r2SCAN+rVV10 run on an O vacancy near the interface of amorphous SiO2 on amorphous InGaZnO4, 5.9 Å into the amorphous SiO2 from interface 2, total charge 0, reaction: Si-Si + H2 → Si-H + H-Si (remark: one path at one site in one model; may include a change elsewhere in the stack; not checked against measurements) finished: forward energy barrier = 2.48 eV, energy of the transition state relative to the final state = 2.04 eV, reaction energy = 0.44 eV
optB88-vdW//r2SCAN+rVV10 run on dried amorphous SiO2 surface exposing strained Si sites (free OH density 1.4 nm⁻²), (dimethylamino)trimethylsilane adsorbed, surface cell area 1.45 nm² (remark: not checked against measurements; one patch of a glass that a learned potential made; the slab has a lower form) finished: molecular E_ads, negative for exothermic adsorption = -1.95 eV
PBE0-D3(BJ)//ωB97X-D3(BJ) run on the gas-phase dissociative electron attachment e⁻ + Sn(OtBu)3 → Sn(OtBu)2 + OtBu⁻ (remark: not checked against measurements) finished: thermochemical threshold at 0 K = -0.26 eV
a collision-limit estimate on PBE0-D3(BJ) run on the gas-phase reaction VO(NEtMe)3 → VO(NEtMe)2 + NEtMe (remark: not checked against measurements) finished: log₁₀ of the upper-bound high-pressure-limit rate coefficient in s⁻¹ at 200 °C = -8.3, log₁₀ of the upper-bound high-pressure-limit rate coefficient in s⁻¹ at 300 °C = -3.2, log₁₀ of the upper-bound high-pressure-limit rate coefficient in s⁻¹ at 400 °C = 0.4
DFT-HSE06 run on V_O defect in the interface region of Al2O3 on Si(001), 0.2 Å into the amorphous Al2O3 from interface 1, the upper (001) face of Si against Al2O3, total charge +1, reaction: H in the O vacancy → the vacancy + H on a nearby anion (remark: one path at one site in one model; more than one step, with one saddle converged; not checked against measurements) finished: forward energy barrier = 1.91 eV, energy of the transition state relative to the final state = 1.92 eV
r2SCAN with HSE06 band edges run on monoclinic YAl3N4 (space group Cm), N-site As, ordered alloy structure, 2a position with 4 bonds to Al averaging 2.02 Å in the host, growth conditions minimizing the defect formation energy, μ − μ(element) = -0.75 eV for As and -1.03 eV for N (remark: a lower state may be missing; the host itself is unstable; the chemical potentials are unsure; an unsure finite-size correction; not checked against measurements) finished: formation energy at the VBM for charge state +4 = -1.16 eV, formation energy at the VBM for charge state +3 = -1.25 eV
vdW-DF2 run on N2/NiAl(110), clean surface, not dissociated, surface concentration 1.08E14 cm-2 (remark: the same calculation in r2SCAN+rVV10 missed its lab check) finished: ΔE_ads (negative means binding) = 0.09 eV
ωB97X-D3(BJ) run on gaseous hfac⁺, singlet, rearranged, cation of: the neutral radical of the hexafluoroacetylacetonato ligand (remark: the ion is at best metastable) finished: ZPE = 1.782 eV
LAK on r2SCAN geometries run on amorphous oxide with a metal composition of In:Ga:Zn = 1:2:1, O atom (bonded to 2 Ga and 1 Zn; 2.84 Å from the defect) at an O vacancy holding two H (charge +2; as one H on metal and a hydroxyl; the missing O was bonded to 1 In, 2 Ga and 1 Zn; nearest metals Zn at 1.8 Å, In at 2.0 Å, Ga at 2.4 Å, Ga at 2.8 Å and Ga at 3.2 Å) (remark: such values missed their lab check; a learned potential made the glass; includes a lasting rearrangement of the glass) finished: ¹⁷O quadrupolar coupling constant C_Q = 5.42 MHz
DFT-r2SCAN run on W5Si3 (space group I4/mcm), off-center O on Si's site, the 4a Si site finished: ΔV_rel, 192-site supercell = 0.4 Å3, nearest defect atom–W distance = 2.00 Å, Δr(O), displacement of the defect atom from the site centre = 1.16 Å, Bader net charge of the oxygen atom forming the defect = -1.22 e
PBEsol (partly with r2SCAN force constants) + T-matrix and Boltzmann transport run on B3 AlAs, interstitial Fe, defect conc. 1E20/cm³, zero charge, 2 unpaired e⁻ (remark: the same calculation in r2SCAN missed its lab check; leaves out scattering by the defect's spin or reorientation) finished: kL (T = 200 K) = 54.2 W/(m K), kL (T = 400 K) = 30.0 W/(m K), kL (T = 600 K) = 20.5 W/(m K)
HSE06+D3(BJ)//r2SCAN+rVV10 run on single Au_ad on Si(111) with all top-layer Si atoms singly H-terminated, not restricted to non-reactive adsorption (remark: the same calculation in r2SCAN+rVV10 missed its lab check; it reacts with the surface, and a lower structure may well be missing) finished: single-atom adsorption strength relative to the gas-phase atom (higher = more strongly bound) = 0.90 eV
DFT-r2SCAN run on diamond (C), substitutional Fe dopant, charge state q = 0 finished: Fe-C bond length (4 nearest C atoms) = 1.74 Å, stretching force constant between iron and each of its 4 nearest carbon atoms = 28.1 eV/Å²
DFT-r2SCAN run on amorphous oxide with a metal composition of In:Ga:Zn = 2:1:3, O atom (bonded to 2 In and 1 Zn; to 2 In and 2 Zn without the defect; 3.78 Å from the defect) at interstitial H (charge +1; as a hydroxyl; nearest metals Zn at 2.3 Å, Zn at 2.4 Å, Ga at 2.5 Å, In at 2.9 Å and In at 2.9 Å) (remark: not checked against measurements; a learned potential made the glass; without the cell's charged background, about 0.2 eV higher per unit of positive charge; with the core hole its sign may differ) finished: initial-state O 1s core-level binding energy shift relative to the O average in the defect-free film = -0.36 eV, O 1s BE shift (initial state only, same atom, defective minus pristine) = -0.04 eV
DFT-r2SCAN run on amorphous In-Ga mixed oxide with a molar In-to-Ga ratio of 3:1, O atom (bonded to 2 In and 1 Ga; 2.85 Å from the defect) at interstitial H (charge +1; as a hydroxyl; nearest metals In at 2.8 Å, Ga at 2.9 Å, In at 2.9 Å, In at 3.1 Å and In at 3.1 Å) (remark: not checked against measurements; a learned potential made the glass; includes a lasting rearrangement of the glass; without the cell's charged background, about 0.2 eV higher per unit of positive charge; with the core hole its sign may differ) finished: initial-state O 1s core-level binding energy shift relative to the O average in the defect-free film = 0.12 eV, O 1s BE shift (initial state only, same atom, defective minus pristine) = -0.29 eV
ωB97M-V//ωB97X-D3(BJ) run on the gas-phase dissociation CF4⁺ (in loosely held pieces) → CF3⁺ + F (remark: not checked against measurements) finished: dissociation energy (T = 0 K) = 0.17 eV
LAK + Landauer transport run on H at the asymmetric 61.9° grain boundary (1 -5 5)/(-7 -1 1) (Σ17) in fluorite CoSi2, energetically lowest configuration sampled, 3.96 solute atoms per square nanometre (remark: the same calculation in r2SCAN missed its lab check on pure metals' clean boundaries; may depend on the cell's size; may not be converged) finished: additional specific resistance due to the solute = -0.26 fΩ m², areal resistance = 2.83 fΩ m², electron reflection coefficient R (mean), (1 -5 5) side incidence = 69.3 %, electron reflection coefficient R (mean), (-7 -1 1) side incidence = 68.8 %, area-normalised Landauer conductance, G/A = 0.2444 ×10¹⁵ S/m²
r2SCAN+rVV10 run on MoS2 monolayer with O on 11.5 S sites per nm², 1.40 nm² supercell finished: average Bader charge on added O atoms coordinated to 3 Mo = -1.05 e, r(O-Mo), average bond length for added O atoms bonded to 3 Mo = 2.132 Å
TASK on r2SCAN geometries run on bulk SiGe (F-43m) in which 3.12% of the silicon sites are occupied by indium (impurity density 7.3×10²⁰ cm⁻³), ordered-alloy model without spin-orbit coupling, periodic arrangement of neutral dopant atoms, undoped bulk r2SCAN cell dimensions (remark: the same calculation in HSE06 missed its lab check) finished: optical m* (undoped host, RBA, same hole density p) = 0.293 m0, bare plasma energy for the same number of holes in the rigid bands of the undoped host = 1.86 eV
DFT (LDA) run on polar orthorhombic (Pca21) Hf0.5Zr0.5O2 with Ti on 3.12% of the cation sites, stress-free, one quasi-random Zr16Hf15TiO64 cell (remark: not checked against measurements) finished: BH = 227 GPa, shear modulus (Voigt–Reuss–Hill average) = 114 GPa
ωB97X-D3(BJ) run on insertion reaction MoF5 + SiCl2 → Mo(SiCl2F)F4 in the gas phase finished: length of the reacting Mo–F bond in the first reactant = 1.81 Å, Mayer bond order of the reacting Mo-F bond in the first reactant = 0.96, Hirshfeld charge q_Mo in reactant 1 = 1.08 e
r2SCAN+rVV10//rev-vdW-DF2 run on elementary step CF2O* + * → CFO* + F* on Cu(111) (remark: the same calculation in rev-vdW-DF2 missed its lab check) finished: activation energy (Ea) relative to the adsorbed reactant state = 0.21 eV, energy of the activated complex relative to the reactant in the gas phase = -0.04 eV
r2SCAN+rVV10 run on initially bare InP(110), after adsorbing 5.4 F per nm², 1.47 nm² cell (remark: a rebuilt layer, which a real surface needn't reach) finished: broken back-bond count per simulation cell = 3
r2SCAN+rVV10//rev-vdW-DF2 run on reaction 31 Ni(Me-amd)2(g) + 12 SiH4(g) → Ni31Si12(s) + 62 CH3NC(CH3)NCH2(g) + 55 H2(g), Me-amd: N,N'-dimethylacetamidinate (remark: this method missed its lab check, putting depositions too far uphill) finished: reaction energy from total electronic energies = 44.00 eV, Gibbs free energy of reaction at 200 °C and 1 bar partial pressure of each gas = -15.79 eV, Gibbs free energy of reaction at 300 °C and 1 bar partial pressure of each gas = -26.06 eV, Gibbs free energy of reaction at 400 °C and 1 bar partial pressure of each gas = -36.44 eV
ωB97M(2)//PBE0-D3(BJ) run on gas-phase reaction W(vinyl)Cl5 → WCl5 + vinyl (remark: not checked against measurements; spin-orbit coupling is treated only roughly) finished: bond strength as the dissociation enthalpy at T = 298 K = 141.0 kJ/mol
LAK + Boltzmann transport with a constant mean free path run on hexagonal LuOs3B2 (space group P6/mmm), structure optimized with r2SCAN (remark: the same calculation in r2SCAN missed its lab check; the mean Hall coefficient's sign depends on the scattering that is assumed) finished: weak-field ordinary Hall coefficient at 295 K with the magnetic field along the a axis = 0.146 ×10⁻¹⁰ m³/C, ordinary Hall coefficient R0 in the low-field limit (T = 295 K, H ∥ c, negative for electrons) = 1.83 ×10⁻¹⁰ m³/C, 295 K ordinary Hall coeff. (low field, avg. over directions, − for electrons, + for holes) = 0.706 ×10⁻¹⁰ m³/C
transition-state theory with Eckart tunneling on ωB97M-V//ωB97X-D3(BJ) run on gas-phase reaction Hf(CH3)2Cp2 + cyclo[CH2SiH2CH2SiH2] → Hf(CH2SiH2CH2SiH2(cyclo[CHCHCHCHCH]))(CH3)2Cp, second reactant: a molecular model of a carbosilane ring of two Si; surface modeled: a low-k organosilicate (remark: not checked against measurements; another of the model's groups binds in the highest saddle, which may lie too low; part of the path wasn't followed, so the barrier may be higher) finished: log10 of the ratio of reaction rate to collision rate at 100 °C in the high-pressure limit = -36.3, log10 of the ratio of reaction rate to collision rate at 200 °C in the high-pressure limit = -30.0, log10 of the ratio of reaction rate to collision rate at 300 °C in the high-pressure limit = -25.9, log10 of the ratio of reaction rate to collision rate at 400 °C in the high-pressure limit = -23.0
r2SCAN+rVV10 run on free-standing (100) slab of polar orthorhombic (Pca21) HfO2 with 6 cation layers, polar direction c, at the film's own equilibrium in-plane lattice, areas of the bulk-truncated cell, no surface passivation (remark: not checked against measurements; the film left that phase as it relaxed, and what it became depends on the search) finished: layer-resolved ECoN averaged over both slab faces, cation layer 1 from the surface = 5.2, layer-resolved ECoN averaged over both slab faces, cation layer 2 from the surface = 6.3, layer-resolved ECoN averaged over both slab faces, cation layer 3 from the surface = 6.7
DFT-r2SCAN run on wurtzite BeO (space group P63mc), Be-site Sb finished: Bader charge of the Sb atom in charge state +3 = 3.00 e, Bader charge of the Sb atom in charge state +2 = 2.42 e, Bader charge of the Sb atom in charge state +1 = 1.98 e, Bader charge of the Sb atom in charge state 0 = 1.36 e, Bader charge of the Sb atom in charge state -1 = 0.70 e, Bader charge of the Sb atom in charge state -2 = 0.10 e
CCSD(T)//ωB97X-D3(BJ) run on gas-phase dissociative ionization e⁻ + GeH3(NHMe) → GeH2(NHMe)⁺ + H + 2 e⁻ (remark: not checked against measurements) finished: thermochemical threshold at 0 K = 9.98 eV
ωB97M-V/C-PCM//B3LYP-D4 run on Si–Si oxidation reaction between the HO2⁻ anion and the Si(SiH3)2F–SiH3 molecular cluster model of silicon in water, 3 additional explicit water molecules, 1 M etchant, stepwise oxidation (remark: this method missed its lab check) finished: Gibbs energy of the fourth transition state relative to the separated reactants (Si-O forms, Si-Si breaks, O-O breaks and H transfer, 25 °C) = -8.8 kJ/mol, ΔG of the product complex vs. separated reactants (25 °C) = -549.2 kJ/mol
RPBE on r2SCAN geometries run on trigonal Ta2C (space group P-3m1), Si diffusing interstitially (remark: not checked against measurements) finished: Em along [001] = 3.28 eV, Em (3D), upper bound = 3.33 eV, formation energy of the highest transition state for Si migration, referenced to bulk Si = 7.02 eV, energy of the true interstitial relative to the lowest-energy configuration, in which it occupies a host site = 0.07 eV, interstitial migration energy Em along a path that never takes a substitutional site = 3.26 eV